Simulation summary

At the MACE-MPA-0+D3(BJ) (machine-learned potential) level, Cd incorporated on the Cu sublattice (CdCu) in tetragonal AgCu₂PS₄ (I-42m) (1/8 substitution) shows a ΔE_sub of 0.11 eV.
According to MACE-MPA-0 (machine-learned potential), the neutral C interstitial (Cᵢ) in monoclinic Cu₅Ru (C2/m) (30-atom simulation cell, Ru-rich chemical potentials) has a formation energy of 1.25 eV.
According to r2SCAN meta-GGA, a neutral Se vacancy (VSe) in hexagonal HgMnSe₂ (P6₃/mmc) (periodic cell with 32 atoms) has a density of electronic states g(E) within roughly 0.4 eV on either side of the Fermi level of 0.231 states/eV per atom, a spin polarization P close to the Fermi level of 59.79 %, a net μ_spin per cell of 26.03 Bohr magnetons and a largest local magnetic moment (spin contribution) of 3.793 Bohr magnetons.
According to N12, orthorhombic Ga₅InSc₆ (Immm) has a density of electronic states g(E) within roughly 0.4 eV on either side of the Fermi level of 0.635 states/eV per atom.